Computed values

* tetragonal ScAu₄Zn₃ (P4/mmm, No. 123), neutral Sc antisite on the Zn site (site 1 of 3), periodic cell with 32 atoms: r²SCAN density of states within about 0.4 eV of the Fermi level 0.410 states/eV per atom